DFT results

DFT-PBE gives rhombohedral MgZnO2 (No. 160) (+1.2% uniaxial strain along [11-20]) a lowest zone-centre optic mode frequency (negative when imaginary) of 117.5 1/cm and a mean electronic dielectric constant ε∞ of 3.840.